Ni₃Cd in P6₃/mmc, no. 194
functional: rev-vdW-DF2
remark: doubtful: it includes the strain energy of another functional's geometry
formation energy: 0.1 eV/atom